Calculated properties

aluminium nitride (AlN), native N interstitial paired with Y replacing Al, charge 0, spin 1/2, about Cs symmetry, nucleus: Al with 5 N at 1.88 to 1.91 Å, 1.9 Å from the atom with the most spin / DD-PBE0 on HSE06 geometries (remark: the isotropic part lacks core polarization) / isotropic component of the aluminum-27 hyperfine interaction: -11.8 MHz / ²⁷Al dipolar hyperfine coupling b (A∥ = a_iso + 2b): 0.99 MHz